[r²SCAN] ordered Ba0.5Sr0.5NbO3 in P4/mmm: formation energy = -3.10 eV per atom
[HSE] dirubidium selenide in Pnma: calculated least direct gap = 2.64 eV